First-principles data

PBEsol run on α-cristobalite SiO2(101) slab bearing 4.9 single silanols (≡Si-OH) per square nanometer of surface, band of the O-H stretch of weakly hydrogen-bonded OH bonded to Si (the lower in wavenumber of 2 such; one mode per cell) at the reacting site after the step Hf-O-H* + AlMe3 → Hf-O-AlMe2* + CH4 (earlier: HfCl4 binds at O-H and loses Cl as HCl, then H2O replaces the grafted group's Cl with OH, releasing HCl (three times)), 1.6 nm² cell (remark: such values missed their lab check in r2SCAN+rVV10; the product may have lower forms) finished: harmonic vibrational wavenumber ν̃ = 3501 cm-1
r2SCAN+rVV10 on r2SCAN geometries run on interstitial Rh in amorphous GeO2, mean over cells' lowest sites (remark: not checked against measurements; a learned potential made the glass) finished: (+2/+3) defect level above the top of the valence band = 0.29 eV, (+1/+2) defect level above the top of the valence band = 1.43 eV, (0/+1) defect level above the top of the valence band = 2.48 eV, (-1/0) defect level above the top of the valence band = 3.39 eV
optB88-vdW//rev-vdW-DF2 run on CH3CH(CH3)O* dissociation to CH3CH(CH2)O* + H* on the Ti5Si3(0001) surface exposing both Si and Ti (remark: not checked against measurements; the program warned about an electronic state) finished: surface reaction energy ΔE, each adsorbate in its own cell = -0.56 eV
DD-PBE0 on HSE06 geometries run on cubic yttria, point defect Ti_Y, charge +2, spin 1/2, on the Y site with 6 O at a mean 2.28 Å, about C1 symmetry, nucleus: Y with 6 O at 2.21 to 2.39 Å, 2.32 Å from the atom with the most spin (remark: the isotropic part lacks core polarization) finished: ⁸⁹Y isotropic hyperfine coupling constant = 6.19 MHz, Y-89 axial HFCC b (A∥ = a_iso + 2b) = -0.15 MHz
r2SCAN+rVV10 run on p(2×2) asymmetric-dimer reconstruction of bare Ge(100), etch step CF4(g) → CF3 (on 1 Ge) + F (on 1 Ge) (CF4 breaking its C-F bond), 1.28 nm² cell (remark: not checked against measurements) finished: E(lowest product found) − E(separated reactants) for the same dissociation (product bonding may differ from the equation) = -1.63 eV
r2SCAN-D4//ωB97X-D3(BJ) run on gas-phase protolysis Hf(N(CH3)2)4 + (CH3)3CNH2 → Hf((CH3)3CNH)(N(CH3)2)3 + HN(CH3)2 (remark: the same calculation in ωB97M-V missed its lab check on transition metals' reaction enthalpies) finished: enthalpy of reaction at 298 K = -0.8 kJ mol⁻¹
harmonic transition-state theory on rev-vdW-DF2 run on SiH3–H bond-breaking step SiH4* → SiH3* + H* on Si-terminated NbSi2(10-12) with 7.8 CH3O nm⁻² preadsorbed, 1.53 nm² cell (remark: this method missed its lab check on clean surfaces' barriers; the surface itself rearranges; the layer rearranges into a higher form than its reference, and a lower one may exist; no saddle was found on the path) finished: log10 of the reverse rate constant in s⁻¹ at 300 °C, per site at unit coverages = 9.1, log10 of the reactive uptake coefficient at 300 °C, excluding site blocking by the layer = -7.1
r2SCAN ΔSCF on r2SCAN+rVV10 geometries run on pristine Mo(110), O atom (bonded to C) of intact adsorbed Co(CO)3(NO), coverage 0.89 per nm² (remark: not checked against measurements) finished: O 1s BE shift, initial-state part (adsorbate-free surface WF added, reference: O bonded to C in gas-phase Co(CO)3(NO)) = -0.61 eV
HSE06 ΔSCF on r2SCAN+rVV10 geometries run on clean (101) face of TiO2 in the anatase structure, C atom (bonded to 3 H and Si; one of 3 alike) of intact adsorbed SiMe3(OMe), coverage 0.86 per nm² (remark: its lab check passed, but had no case like this) finished: EB(C 1s) (adsorbate-free surface E_vac = 0, calibrated to one experimental line) = 290.10 eV
r2SCAN ΔSCF on r2SCAN+rVV10 geometries run on bare GaAs(110), Cl atom (bonded to B; Cl-B 1.90 Å; one of 2 alike) of intact adsorbed BCl3, coverage 0.74 per nm² (remark: not checked against measurements) finished: ΔBE(Cl 2p3/2) vs. Cl bonded to B in BCl3(g) = -2.61 eV, ΔBE_initial(Cl 2p3/2) vs. Cl bonded to B in BCl3(g) = -0.22 eV, final-state relaxation contribution to the Cl 2p3/2 chemical shift from chlorine bonded to boron in the free BCl3 molecule = -2.39 eV
ωB97X-D3(BJ) run on transition state of the gas-phase protolysis Pt(CH3)3Cp + HI → Pt(CH3)2CpI + CH4, singlet path, step 1 of 2 finished: imaginary frequency ν‡ (absolute value) = 892 cm-1, r(Pt–H) for the extra bond linking the two reactants = 1.86 angstrom, Pt-H MBO (additional reactant–reactant bond) = 0.19, Hirshfeld partial charge summed over the first reactant's atoms = 0.46 e
r2SCAN+rVV10 run on single Ru atom adsorbed at a close-packed step of Ni(100) (remark: the adatom is metastable, as it's lower once it enters or rearranges the surface) finished: E_step − E_terrace (adatom at the lower step edge) = -0.377 eV
harmonic transition-state theory on r2SCAN+rVV10//rev-vdW-DF2 run on splitting of surface-bound Mo(NH3)I3 into surface-bound Mo(NH2)I3 and one hydrogen adatom on the (001) face of beta-Mo2N terminated by molybdenum and nitrogen (remark: the same calculation in rev-vdW-DF2 missed its lab check on barriers; may include the slab's own magnetism; close to its periodic image, so may depend on the cell's size; only an estimate, as no saddle converged) finished: log10 of the rate constant of the forward reaction in s⁻¹ at 200 °C = 8.8, log10 of the rate constant of the forward reaction in s⁻¹ at 300 °C = 9.5, log10 of the rate constant of the forward reaction in s⁻¹ at 400 °C = 10.0
r²SCAN run on In-Ga-Zn oxide (amorphous, 2:1:1 metal atomic ratio), In atom (neighbours O at 2.11, 2.11, 2.11, 2.16 and 2.17 Å; nearest metal In at 3.06 Å; 4.85 Å from the defect) at an O vacancy with one H 2.0 Å away (charge 0; as H on metal; the missing O was bonded to 2 In and 2 Zn; the metals nearest to the vacant site are In at 2.1 Å, In at 2.2 Å, Zn at 2.2 Å, Zn at 2.4 Å and Zn at 3.4 Å) (remark: not checked against measurements; a learned potential made the glass; it may ionize in a larger cell; this method's Ga and In couplings were 30 to 70% too small in two measured radicals; the isotropic part lacks core polarization; this form is never the stable one in HSE06) finished: a_iso(¹¹⁵In) = 116 MHz, A_min(¹¹⁵In) (hyperfine principal value of smallest magnitude) = 114 MHz, ¹¹⁵In HFCC (intermediate-magnitude principal component) = 115 MHz, ¹¹⁵In hyperfine interaction along the principal axis of strongest coupling = 119 MHz
r2SCAN+rVV10 run on freestanding ZrO2 membrane with (010) faces and 6 cation layers, derived from the polar oIII polymorph (Pca2_1), polar axis c, with 2 HF taken up on each face per 27 Å² cell (remark: not checked against measurements; the bare film is only metastable) finished: adsorption energy per HF relative to the bare film (negative if favorable) = -2.464 eV
ωB97M-V/SMD//B3LYP-D4 run on aqueous-phase B–O bond breaking in the BF2-OSi(OH)3 borosilicate-glass cluster model by anionic HF2⁻ with NH4⁺, 3 further explicit waters, etchant at 1 mol/L, its parts already together, associative path (remark: this method missed its lab check; no saddle was found, so a constrained structure stands in for it) finished: free energy of TS1 (B–F formation with H transfer) relative to the isolated reactants at 25 °C = 9.5 kJ mol⁻¹, free energy of the third transition state (B-O bond breaking) with respect to the isolated reactants at 25 °C = 48.0 kJ mol⁻¹
LDA on r2SCAN+rVV10 geometries run on short-circuited Ir(111)/Hf0.5Zr0.5O2(111)/Ir(111) capacitor with the film in the ferroelectric Pca2_1 phase, 6 cation planes thick, ordered alloy, fcc Ir strained to fit the film, abrupt single-domain model, polarization counted from cubic fluorite, with 1/2 O removed and 1/2 N added for each outermost cation at its top interface (remark: not checked against measurements; such voltages were far off in lab checks, mostly with the wrong sign) finished: V_built-in (top-electrode minus bottom-electrode electron barrier, zero electric displacement) = -0.28 V
DD-r2SCAN run on rutile germania (P42/mnm, No. 136), point defect Ir_Ge, net spin 2 μB at charge +1 and 1 μB at charge 0 finished: mass-weighted displacement ΔQ between charge states +1 and 0 = 0.86 amu^½ Å, largest shift in atomic position between the relaxed +1 and 0 charge states = 0.04 angstrom
r2SCAN+rVV10//rev-vdW-DF2 run on HCHO* → HCO* + H* step on an Rh(111) slab with 2.5 Me-amd per nm² already adsorbed, 1.57 nm² cell, Me-amd: N,N'-dimethylacetamidinate (remark: the same calculation in rev-vdW-DF2 missed its lab check on clean surfaces' barriers; the slab's lower magnetic state isn't used) finished: forward barrier Ea,fwd, referenced to the adsorbed reactant = 0.07 eV, reverse activation barrier from the separately adsorbed products = 0.68 eV
r2SCAN ΔSCF run on amorphous InGaO_x (In/Ga = 1/2), Ga atom (neighbours O at 1.78, 1.82, 1.86 and 1.87 Å; nearest metal In at 3.04 Å), defect-free, quenched sample 8 (remark: not checked against measurements; a learned potential made the glass) finished: core-electron binding energy shift ΔCEBE of Ga 2p from the Ga mean in the defect-free film = -0.44 eV
HSE06 at r2SCAN's lattice run on diamond (carbon), point defect F_C, charge -2, C1 symmetry, atom: the defect's F, with 1 C as neighbours finished: Einstein wavenumber ν̃_E in the stiffest direction with the remaining atoms held fixed = 930 cm-1
r²SCAN run on oxygen grain boundary diffusion in fcc silver at the Σ9 (221)[1-10] symmetric tilt GB (remark: this method missed its lab check) finished: energy change on segregation from the lowest-energy site in bulk Ag (negative if energetically favourable) = -0.66 eV
r²SCAN run on β-gallium(III) oxide (C2/m, No. 12), (Zn_Ga + Li_i) complex, charge 0, on the Ga site with 6 O at 1.94 to 2.07 Å, atom: O with 2 Ga at 1.81 Å and 1 Zn at 1.91 Å, 1.9 Å from the defect finished: ground-state Bader charge of O = -1.30 e, Bader charge difference Δq of O (defective minus pristine crystal) = 0.00 e
r²SCAN run on W at the coincidence interface of Cu(111) with C-terminated 3C-SiC(-1-1-1), substituting on the most compressed Cu site, one solute atom per 0.72 nm², matched at 13:9 surface cells, rotated by 13.9°, SiC strained by -1.4% and -1.4% (remark: not checked against measurements; an idealized interface, with no sites tried inside the SiC) finished: solute segregation energy, referenced to a substitutional site in bulk Cu (negative values favour segregation) = -0.41 eV
r2SCAN with semicore states run on amorphous In-Ga oxide (In:Ga = 1:5), O atom (bonded to 2 Ga at 1.78 to 1.79 Å), defect-free, quenched sample 6 (remark: such values missed their lab check; a learned potential made the glass) finished: NQCC C_Q for ¹⁷O = -4.87 MHz
DD-r2SCAN + one-dimensional multiphonon theory with HSE06 coupling run on 4H-silicon carbide, (Mg_Si + H_i) complex, on the quasi-cubic site of Si, net spin 1 μB at charge 0 and 0 μB at charge -1 (remark: from an extrapolated curve; near or past the s-wave limit, so it only shows fast capture; such values missed their lab check badly, and real capture can be far faster) finished: direct NMP hole capture cross section, 300 K, charge state -1 = 1.5e-14 cm²
r2SCAN+rVV10//rev-vdW-DF2 run on reaction ScCp2Cl(g) + 5/2 SiH2Cl2(g) → ScSi(s) + 3/2 SiCl4(g) + 2 CpH(g) + 3/2 H2(g) (remark: this method missed its lab check, putting depositions too far uphill) finished: reaction energy from total electronic energies = 1.89 eV, thermodynamic driving force as ΔG of reaction at 200 °C, each gas at 1 bar = 1.21 eV, thermodynamic driving force as ΔG of reaction at 300 °C, each gas at 1 bar = 1.07 eV, thermodynamic driving force as ΔG of reaction at 400 °C, each gas at 1 bar = 0.94 eV
r2SCAN ΔSCF on r2SCAN+rVV10 geometries run on Si0.5Ge0.5(100)-(2×1) with the dangling bond of every dimer atom saturated by one H, F atom (in C4F6; bonded to C; F-C 1.34 Å; one of 3 alike) of reacted hexafluorobutadiene (inserted into a surface Ge-Si bond), coverage 0.82 per nm² (remark: not checked against measurements; one random arrangement of the alloy; other products may be lower) finished: core-level F 1s binding-energy shift (relative to F bonded to C in gaseous C4F6, a weighted mean over 6 such atoms) = -2.07 eV, initial-state part of the F 1s shift (relative to F bonded to C in gaseous C4F6, a weighted mean over 6 such atoms) = -0.39 eV, final-state (screening) part of the F 1s shift (relative to F bonded to C in gaseous C4F6, a weighted mean over 6 such atoms) = -1.68 eV
PBE0-D3(BJ)/SMD//B3LYP-D4 run on hydrolytic cleavage of the germanium–silicon bond of the SiGe model compound Ge(SiH3)3-SiH3 facilitated by aqueous H3PO4, 3 further explicit waters, etchant at 1 mol/L, direct path with no adduct (remark: this method missed its lab check) finished: Gibbs free energy of the reactant complex relative to the separated reactants at 25 °C = 36.4 kJ mol⁻¹, free energy of activation (ΔG‡) measured from the separate reactants for Ge-Si bond rupture accompanied by Ge-O bond formation and hydrogen transfer at 25 °C = 199.8 kJ mol⁻¹, Gibbs free energy of the product complex relative to the separated reactants at 25 °C = 59.8 kJ mol⁻¹
r2SCAN+rVV10 run on β-Si3N4(0001) with 6.0 NH2/nm² and 6.0 NH/nm², band of the scissor of NH2 bonded to Hf and Si (3 modes per cell) at the reacting site after the step N-H* + HfCl4 → N-HfCl3* + HCl, 1.5 nm² cell (remark: such values missed their lab check in r2SCAN+rVV10; the product may have lower forms) finished: ω_harm (intensity-weighted mean) = 1562 cm-1, vibrational wavenumber in the harmonic approximation with hydrogen exchanged for deuterium = 1156 cm-1
r²SCAN run on interstitial Ni in amorphous GeS2, charge -1, mean over cells' lowest sites (remark: this method missed its lab check; a learned potential made the glass; the guest binds to a flaw of the glass in some cells) finished: distance between Ni and the closest atom = 2.17 angstrom
r2SCAN+rVV10//rev-vdW-DF2 run on the reaction CHOH* → CH* + OH* on Si-terminated HfSi(210) (axes b < c < a) (remark: not checked against measurements) finished: surface reaction energy ΔE, each adsorbate in its own cell = -1.40 eV